First-principles data

When the band of the Si-O stretch of OH bonded to Si (the higher in wavenumber of 2 such; 3 modes per cell) at the reacting site before the step O-H* + HfCl4 → O-HfCl3* + HCl on alpha-quartz SiO2(10-10) carrying 7.6 vicinal silanols per square nanometre (1.3 nm² supercell) is calculated with PBEsol (remark: not checked against measurements; rough, from few k-points), the infrared intensity (per cell, summed over both in-plane directions) is 110 km/mol.